| Compound | Case | Theory | Remark | Result |
|---|---|---|---|---|
| cleavage of the Al–As bond by HCl in water for the AlCl2(H2O)-AsH2 cluster model of AlAs | 3 additional explicit water molecules, 1 M preassociated etchant, incoming ligand binds to the metal first | ωB97M-V/SMD//B3LYP-D4 | this method missed its lab check; includes the metal's uptake of water; the metal may hold too few waters | E_elec(RC) rel. to isolated reactants -53.8 kJ mol⁻¹; electronic energy of TS1 relative to separated reactants, H transfer -20.9 kJ mol⁻¹; electronic energy of the first intermediate relative to the separated reactants (with the bond whole and no new group other than water on the metal) -141.2 kJ/mol; TS2 electronic energy referenced to the free reactants (Al-Cl bond-forming step) -95.0 kJ mol⁻¹; electronic energy of the second intermediate (bond intact, new non-water ligand on the metal) relative to separated reactants -121.0 kJ mol⁻¹; E_el(product complex) − E_el(separated reactants) -125.6 kJ mol⁻¹ |
| the aqueous cleavage of the Zn-Te bond of Zn(OH)(H2O)2-TeH (a cluster model of ZnTe) by HF | 3 further explicit waters, etchant at 1 mol/L, a path on which the metal first binds the new group | ωB97M-V/SMD//B3LYP-D4 | this method missed its lab check; includes the metal's uptake of water; the metal may hold too few waters | E_elec(RC) rel. to isolated reactants -104.9 kJ mol⁻¹; electronic energy of the first saddle point (Zn–F bond formation) measured from the separated reactants -82.3 kJ mol⁻¹; reaction intermediate electronic energy (bond not yet cleaved, incoming non-water group coordinated to the metal, zero at infinitely separated reactants) -111.2 kJ mol⁻¹; E_el(product complex) − E_el(separated reactants) -72.2 kJ mol⁻¹ |
| HF-induced rupture of the Si-O linkage in the Si(CH2CH2CF3)(OH)2-OSiH3 cluster (a model of a low-k film or a silane monolayer) in aqueous solution | associative pathway, 3 additional explicit waters, etchant concentration 1 mol/L | ωB97M-V/SMD//B3LYP-D4 | this method missed its lab check | E_elec(RC) rel. to isolated reactants -38.8 kJ mol⁻¹; ΔE_elec of TS1 (Si–F formation, H transfer) vs. separated reactants -3.9 kJ mol⁻¹; electronic energy of INT1 (adduct) relative to the isolated reactants -16.5 kJ mol⁻¹; electronic energy ΔE of the second TS (transfer of H) measured from the separated reactants -14.7 kJ mol⁻¹; electronic energy of the second reaction intermediate (adduct) measured from the reactants at infinite separation -23.6 kJ mol⁻¹; relative electronic energy of TS3 (Si-O scission, separated reactants set to zero) -19.1 kJ mol⁻¹ |
| B-O bond cleavage in B(OH)2-OSi(OH)3 (a borosilicate glass cluster model) by F⁻ in aqueous solution | associative pathway, 4 additional explicit waters, etchant concentration 1 mol/L | ωB97M-V/SMD//B3LYP-D4 | this method missed its lab check | E_elec(RC) rel. to isolated reactants -67.7 kJ mol⁻¹; electronic energy of the first saddle point (B–F bond formation) measured from the separated reactants -48.9 kJ mol⁻¹; electronic energy of the adduct intermediate relative to the separated reactants -83.4 kJ mol⁻¹; ΔE(TS2, B–O cleavage) relative to separated reactants -15.2 kJ mol⁻¹; E_el(product complex) − E_el(separated reactants) -71.9 kJ mol⁻¹ |